Calculated properties

NiMg3O4 (#221), under uniaxial strain of -1.5% in the [110] direction by rigid-ion Morse (force field) -> frequency of the highest optical mode at Γ in the computed cell 708.9 cm-1, energy difference ΔE with respect to the unstrained lattice 1.809 meV atom⁻¹, uniaxial stress (tension positive) -4.131 GPa